DFT results

With MACE-MPA-0+D3(BJ) (machine-learned potential), we obtain for V_In^0 (next to 3 As and 1 Sb) in ordered InAs0.5Sb0.5 (P3m1) (36-atom supercell at +1% equibiaxial strain parallel to (0001), pure elements as reservoirs) a formation energy of 1.83 eV.

With DFT-PBEsol, we obtain for V_Li^0 in CoLiAs (P4/nmm) (supercell size: 24 atoms, reference: pure elements) a formation energy of 1.27 eV.

Calculations on a neutral Si-on-C antisite (site 1 of 3) in 6H-SiC (P63mc) (48-atom cell, C-rich) with PET-OMAD-S (machine-learned potential) yield a formation energy of 4.86 eV.

With PBE+D3(BJ), we obtain for V_Se^0 (site 2 of 3) in ordered W0.5Mo0.5S0.5Se1.5 (P3m1) (supercell size: 24 atoms, reference: pure elements) a formation energy of 3.03 eV.